crystal, symmetry, theory, width of the clear window above the lowest plasmon [eV], width of the hyperbolic range of photon energy [eV], chroma C*, lightness L*, redness a*, yellowness b*
cubic TmH2, -, DFT (r2SCAN), 0.50, 0.00, 29, 44, -14, -26
Ca11Bi2O11, I4/mmm, DFT (r2SCAN), 2.13, 2.27, 54, 83, -14, 53
Ca2YS3, P-3m1, DFT (r2SCAN), 1.90, 0.59, 35, 30, 34, -8
La2Nd2O5, C2/m, DFT (r2SCAN), 0.13, 0.53, 23, 45, 20, 11